Computed values

Within HSE06 on r2SCAN+rVV10 geometries, polar o-Hf$_{0.25}$Zr$_{0.75}$O$_{2}$ with 6.25% of the cations replaced by Sr and 3.12% of the O sites left vacant as compensation (zero external stress, single Zr$_{23}$Hf$_{7}$Sr$_{2}$O$_{62}$ SQS cell, concerted ferroelectric switching by O migration across the cation layers via Pbcm) is found to have a computed bandgap energy (at the transition state) of 4.9 eV. Within DD-PBE0 on r2SCAN+rVV10 geometries, perovskite BaZrO3 with 1 Y for Zr and 1 interstitial H in 8 formula units (lowest arrangement found, stress-free, space group P1) (remark: not checked against measurements) is found to have a computed bandgap energy of 5.1 eV. Within HSE06 on r2SCAN+rVV10 geometries, polar o-HfO$_{2}$ with 6.25% of the cations replaced by Ca and 3.12% of the O sites left vacant as compensation (biaxially strained (+2%) (001) film, single Hf$_{30}$Ca$_{2}$O$_{62}$ SQS, coherent polarization reversal through the tetragonal structure) is found to have a computed bandgap energy (at the transition state) of 5.5 eV. a bilayer of GaSe-type GaInTe2 (Te-In-Ga-Te from the bottom) on GaSe-type GaInTe2 (Te-Ga-In-Te from the bottom) in AbbA BccB stacking (stacking listed bottom to top, anions in uppercase) was studied in HSE06 on r2SCAN+rVV10 geometries (remark: not checked against measurements), where its computed bandgap energy equals 1.6 eV.